MACE-MPA-0 (machine-learned potential) predicts that zinc-blende BeSe [No. 216] (-1.2% uniaxial deformation along [110]) has a volume of 17.7 Å³ per atom.

DFT (r2SCAN) gives CaCP2 [R-3m] a volume of 27.0 Å³ per atom.